| formula | space group | system | functional | remark | result |
|---|---|---|---|---|---|
| sinoite (Si2N2O) | - | antisite N on the O sublattice, charge 0, spin 1/2, about Cs symmetry, nucleus: N with 3 Si at 1.72 Å, 2.65 Å from the atom with the most spin, mean of 2 alike | HSE06 | - | isotropic ¹⁴N hyperfine coupling a 8.57 MHz; axial ¹⁴N hyperfine coupling b (A∥ = a + 2b) 2.96 MHz; quadrupole coupling eQVzz/h of ¹⁴N -1.93 MHz; field-gradient asymmetry η 0.07; net spin on the atom (in its Voronoi cell) 0.051 electrons; net s spin on the atom (in its PAW sphere) 0.004 electrons |
| wurtzite GaN | - | interstitial H, charge 0, spin 1/2, about C3v symmetry, nucleus: N with 4 Ga at 1.94 to 1.96 Å, 2.43 Å from the atom with the most spin, mean of 3 alike | r²SCAN on HSE06 geometries | this charge is never the stable one; in a test radical the isotropic part was over 25% off the all-electron value | isotropic ¹⁴N hyperfine coupling a 10.6 MHz; axial ¹⁴N hyperfine coupling b (A∥ = a + 2b) 2.59 MHz |
| beta-Si3N4 | P63/m | Mn on Si's site, charge +1, spin 1, about Cs symmetry, nucleus: N with 1 Mn at 1.74 Å and 2 Si at 1.78 Å, 1.74 Å from the atom with the most spin | r²SCAN on HSE06 geometries | in a test radical the isotropic part was over 25% off the all-electron value | isotropic ¹⁴N hyperfine coupling a -4.69 MHz; axial ¹⁴N hyperfine coupling b (A∥ = a + 2b) 1.18 MHz |
| 2H-AlN | - | N interstitial, charge -2, spin 1/2, about Cs symmetry, nucleus: N with 4 Al at 1.88 to 1.91 Å, 5.12 Å from the atom with the most spin | PBEsol on HSE06 geometries | this charge is never the stable one | isotropic ¹⁴N hyperfine coupling a 5.18 MHz; axial ¹⁴N hyperfine coupling b (A∥ = a + 2b) 0.91 MHz; quadrupole coupling eQVzz/h of ¹⁴N -0.24 MHz; net spin on the atom (in its Voronoi cell) 0.019 electrons |